Computed values

Formula & Space group & Case & Functional & Remark & Result \\
\hline
Zr-Cr-Zn compound Zr2CrZn & P4/mmm, No. 123 & (110) face, 9.2 Å film & HSE & - & calculated Eg 0.00 eV \\
Ni-Cu compound NiCu & P6_3/mmc, No. 194 & (10-10) face, 6.4 Å film & LDA & doubtful: it includes the strain energy of another functional's geometry & surface energy 2.61 J/m^2 \\